Calculated properties

B<sub>4</sub>Cl<sub>5</sub>La<sub>4</sub> (C2/m), r2SCAN structure, axes b < c < a by LAK + Boltzmann transport with a constant mean free path (remark: the same calculation in r2SCAN missed its lab check; may not be converged; so anisotropic that a polycrystal's value can lie far from the mean; numerically unsure, as it hardly conducts in one direction) -> ordinary ⟨R<sub>H</sub>⟩ (295 K, B → 0, orientation average) 174 ×10⁻¹⁰ m³/C
BaSnZn (P6<sub>3</sub>/mmc), r2SCAN structure by HSE06 + Boltzmann transport with a constant mean free path (remark: the same calculation in r2SCAN missed its lab check; the mean Hall coefficient's sign depends on the scattering that is assumed; so anisotropic that a polycrystal's value can lie far from the mean) -> ordinary R<sub>H</sub> (B ∥ a, B → 0, 295 K) -59.9 ×10⁻¹⁰ m³/C, normal Hall coefficient at 295 K in a weak magnetic field parallel to c (negative for n-type conduction) 23.1 ×10⁻¹⁰ m³/C, ordinary ⟨R<sub>H</sub>⟩ (295 K, B → 0, orientation average) -32.2 ×10⁻¹⁰ m³/C
Be<sub>5</sub>Sc (P6/mmm), r2SCAN structure by r2SCAN + Boltzmann transport with a constant mean free path (remark: this method missed its lab check) -> ordinary R<sub>H</sub> (B ∥ a, B → 0, 295 K) 2.36 ×10⁻¹⁰ m³/C, normal Hall coefficient at 295 K in a weak magnetic field parallel to c (negative for n-type conduction) 0.187 ×10⁻¹⁰ m³/C, ordinary ⟨R<sub>H</sub>⟩ (295 K, B → 0, orientation average) 1.64 ×10⁻¹⁰ m³/C
D024 TiPt3 (P63/mmc), r2SCAN structure by r2SCAN+SOC + Boltzmann transport with a constant mean free path (remark: the same calculation in r2SCAN missed its lab check) -> ordinary R<sub>H</sub> (B ∥ a, B → 0, 295 K) -0.052 ×10⁻¹⁰ m³/C, normal Hall coefficient at 295 K in a weak magnetic field parallel to c (negative for n-type conduction) 82.7 ×10⁻¹⁰ m³/C, ordinary ⟨R<sub>H</sub>⟩ (295 K, B → 0, orientation average) 27.5 ×10⁻¹⁰ m³/C
ZrVP (Pnma), r2SCAN structure, axes b < a < c by LAK + Boltzmann transport with a constant relaxation time (remark: the same calculation in r2SCAN missed its lab check on Hall coefficients for a constant mean free path; the mean Hall coefficient's sign depends on the scattering that is assumed) -> ordinary R<sub>H</sub> (B ∥ a, B → 0, 295 K) 2.87 ×10⁻¹⁰ m³/C, ordinary R<sub>H</sub> at 295 K (H ∥ b, low-field limit, negative if electron-like) -2.62 ×10⁻¹⁰ m³/C, normal Hall coefficient at 295 K in a weak magnetic field parallel to c (negative for n-type conduction) -5.54 ×10⁻¹⁰ m³/C, ordinary ⟨R<sub>H</sub>⟩ (295 K, B → 0, orientation average) -1.76 ×10⁻¹⁰ m³/C
Cu3Au-type Ir<sub>3</sub>Ta, r2SCAN structure by HSE06 + Boltzmann transport with a constant mean free path (remark: the same calculation in r2SCAN missed its lab check) -> ordinary Hall effect (OHE) coefficient at 295 K (weak field, negative for electrons) 0.424 ×10⁻¹⁰ m³/C
AlLi<sub>2</sub>Rh (F-43m), r2SCAN structure by HSE06 + Boltzmann transport with a constant mean free path (remark: the same calculation in r2SCAN missed its lab check; the mean Hall coefficient's sign depends on the scattering that is assumed) -> ordinary Hall effect (OHE) coefficient at 295 K (weak field, negative for electrons) -0.194 ×10⁻¹⁰ m³/C
Bi<sub>2</sub>Pd<sub>2</sub>Sr (P4/nmm), r2SCAN structure by r2SCAN + Boltzmann transport with a constant mean free path (remark: this method missed its lab check; without dispersion, so weakly bound layers or chains may lie too far apart; a component's sign depends on the scattering that is assumed; so anisotropic that a polycrystal's value can lie far from the mean) -> ordinary R<sub>H</sub> (B ∥ a, B → 0, 295 K) 3.18 ×10⁻¹⁰ m³/C, normal Hall coefficient at 295 K in a weak magnetic field parallel to c (negative for n-type conduction) 1.16 ×10⁻¹⁰ m³/C, ordinary ⟨R<sub>H</sub>⟩ (295 K, B → 0, orientation average) 2.50 ×10⁻¹⁰ m³/C
CaMg2 (P63/mmc), r2SCAN structure by r2SCAN + Boltzmann transport with a constant relaxation time (remark: this method missed its lab check on Hall coefficients for a constant mean free path) -> ordinary R<sub>H</sub> (B ∥ a, B → 0, 295 K) 2.69 ×10⁻¹⁰ m³/C, normal Hall coefficient at 295 K in a weak magnetic field parallel to c (negative for n-type conduction) 1.77 ×10⁻¹⁰ m³/C, ordinary ⟨R<sub>H</sub>⟩ (295 K, B → 0, orientation average) 2.38 ×10⁻¹⁰ m³/C
C<sub>5</sub>Y<sub>4</sub> (Pbam), r2SCAN structure, axes c < a < b by r2SCAN+SOC + Boltzmann transport with a constant relaxation time (remark: the same calculation in r2SCAN missed its lab check on Hall coefficients for a constant mean free path) -> ordinary R<sub>H</sub> (B ∥ a, B → 0, 295 K) -3.87 ×10⁻¹⁰ m³/C, ordinary R<sub>H</sub> at 295 K (H ∥ b, low-field limit, negative if electron-like) -3.72 ×10⁻¹⁰ m³/C, normal Hall coefficient at 295 K in a weak magnetic field parallel to c (negative for n-type conduction) 11.4 ×10⁻¹⁰ m³/C, ordinary ⟨R<sub>H</sub>⟩ (295 K, B → 0, orientation average) 1.28 ×10⁻¹⁰ m³/C
GeYZn (P6<sub>3</sub>/mmc), r2SCAN structure by HSE06 + Boltzmann transport with a constant mean free path (remark: the same calculation in r2SCAN missed its lab check; the mean Hall coefficient's sign depends on the scattering that is assumed) -> ordinary R<sub>H</sub> (B ∥ a, B → 0, 295 K) -7.21 ×10⁻¹⁰ m³/C, normal Hall coefficient at 295 K in a weak magnetic field parallel to c (negative for n-type conduction) -4.05 ×10⁻¹⁰ m³/C, ordinary ⟨R<sub>H</sub>⟩ (295 K, B → 0, orientation average) -6.16 ×10⁻¹⁰ m³/C
BaNb<sub>7</sub>O<sub>9</sub> (P4/mmm), r2SCAN structure by LAK + Boltzmann transport with a constant mean free path (remark: the same calculation in r2SCAN missed its lab check; so anisotropic that a polycrystal's value can lie far from the mean) -> ordinary R<sub>H</sub> (B ∥ a, B → 0, 295 K) 5.00 ×10⁻¹⁰ m³/C, normal Hall coefficient at 295 K in a weak magnetic field parallel to c (negative for n-type conduction) -7.21 ×10⁻¹⁰ m³/C, ordinary ⟨R<sub>H</sub>⟩ (295 K, B → 0, orientation average) 0.934 ×10⁻¹⁰ m³/C